{"compound": "TaBiSr2O6", "space_group": "Amm2", "system": "+2% (010) biaxial strain", "method": "GGA-PBEsol", "strain-induced change in total energy [meV/atom]": 3.157, "direction-averaged in-plane stress σip (positive for tension) [GPa]": 1.702}
{"compound": "AgCu2Al", "space_group": "F-43m", "method": "r2SCAN meta-GGA", "density of electronic states g(E) within roughly 0.2 eV on either side of the Fermi level [states/eV per atom]": 0.253, "average Fermi velocity [10⁵ m/s]": 13.01}